DFT results

crystal & case & theory & remark & effective coordination number around La & average bond length of La [Å] & effective coordination number around Hf & average bond length of Hf [Å] & effective coordination number around O & average bond length of O [Å] \\
\hline
P42/nmc-phase HfO2 whose cation sites are 6.25% La and whose O sites are 1.56% vacant, the vacancies compensating the dopant & clamped to the polar phase's (111) plane at +3% biaxial strain, in its own lowest orientation, one quasi-random Hf30La2O63 cell & r²SCAN+rVV10 & the tetragonal cell is distorted, and is tetragonal only on average & 7.6 & 2.433 & 6.4 & 2.126 & 3.2 & 2.136 \\